DFT (LDA) gives Si₃GeSn₂ in P3m1 a D(E) averaged from about 0.4 eV below to about 0.4 eV above E_F of 0.105 states/eV per atom.
DFT-PBE gives the (100) surface of BiSi2TaO8 in I-4m2 (3.4 Å film) an electron affinity of 4.81 eV.
DFT-PBE predicts that the CoWP(010) surface in Pnma (film thickness 5.6 Å) has a D(E) averaged from about 0.2 eV below to about 0.2 eV above E_F of 0.921 states/eV per atom.
DFT-PBEsol predicts that the ZrTi₂N₃(001) surface in Immm (film thickness 13.8 Å) has an electron work function of 3.39 eV.
HSE06@PBE gives AlGa₅P₂As₄ in P1 a calculated bandgap energy of 1.85 eV.
DFT-PBEsol predicts that Ni₂AgIn in P6̄m2 has an E_form of 0.08 eV per atom.
DFT-PBEsol gives LaSc in P4/mmm an atomic volume of 28.8 A^3/atom.
AM05 predicts that Hf4N3 in I4/mmm has a D(E) averaged from about 0.4 eV below to about 0.4 eV above E_F of 0.426 states/eV per atom.
r2SCAN+D3(BJ) gives a neutral W vacancy (next to 3 S and 3 Se) in WSeS in P-6m2 (36-atom cell) (remark: doubtful) a total spin moment m_s of the cell of 0.226 μ_B and a highest spin magnetic moment among all atomic sites of 0.049 μ_B.
PBE+D3(BJ) predicts that HfSSe in P2/m has a mean interlayer spacing ⟨d⟩ of 5.955 Å.
DFT-PBEsol gives the point defect Ge_Te (q = 0) (site 1 of 5) in Sn₄Ge₂SeTe₅ in P3m1 (36-atom supercell, referenced to the pure elements) (remark: doubtful: it includes the strain energy of another functional's geometry) a ΔE_f of 1.68 eV.
DFT-PBEsol gives a free-standing 2D crystal of HfZrSn₂Se₈ (remark: doubtful: the cell and its end members may not have kept one structure) a mixing energy relative to isostructural Hf₃ZrSe₈ and ZrSn₃Se₈ sheets of 22.52 meV per atom.
vdW-DF-cx predicts that Cs4ZnHgCl8 in Pm (remark: doubtful: it includes the strain energy of another functional's geometry) has an E_form of -1.71 eV per atom.
DFT (LDA) predicts that the chalcopyrite copper aluminum sulfide(110) surface (film thickness 3.8 Å) has a valence band maximum below the vacuum level of 6.01 eV.
DFT-PBE predicts that TaWSi2C4 in P3m1 has an a of 3.177 Å and a c-axis length of 11.05 Å.
DFT-PBE gives a neutral Sn vacancy (4-fold site) in ZrSn2GeO8 in I-4 (24-atom cell) a total spin moment m_s of the cell of 4 μ_B and a highest spin magnetic moment among all atomic sites of 0.568 μ_B.
r2SCAN+rVV10 predicts that Y₂InN₃ in P4/mmm has an atomic volume of 14.0 A^3/atom.
HSE06@PBE predicts that the ordered Mg₀.₅Zn₀.₅O(112̄0) surface in P3m1 (film thickness 9.9 Å) has an electron affinity of 3.51 eV.
DFT-PBE predicts that the (11-20) surface of HfTiC2 in R-3m (6.4 Å film) has a surface energy per unit area of 3.33 J/m^2.
optB88-vdW gives lithium gallium sulfide (LiGaS₂) in I4̄2d a conduction-band effective mass of 0.34 mₑ.
DFT-PBE predicts that a (101)-oriented surface of dizirconium silicide (Zr₂Si) in I4/mcm (film thickness 10.3 Å) has an electron work function of 3.31 eV.
WC gives ordered NbAs₀.₅P₀.₅ in Imm2 (remark: doubtful: it includes the strain energy of another functional's geometry) an E_form of -0.89 eV per atom.
DFT-PBEsol predicts that Ag₅CuSn₂ in Pmm2 has a D(E) averaged from about 0.4 eV below to about 0.4 eV above E_F of 0.265 states/eV per atom.
PBE+D3(BJ) predicts that the point defect Cuᵢ (q = 0) in WVS₄ in P6̄m2 (periodic cell with 24 atoms) (remark: doubtful) has a D(E) averaged from about 0.4 eV below to about 0.4 eV above E_F of 0.307 states/eV per atom.